First-principles data

Nb diffusion along the Σ7 (21-30)[0001] symmetric tilt grain boundary in hcp Ru; r2SCAN (remark: this method missed its lab check); migration barrier of the pair of substitutional Nb and a vacancy on Ru sites (along [0001]): 2.30 eV; migration barrier of the pair of substitutional Nb and a vacancy on Ru sites (along [4-510]): 2.93 eV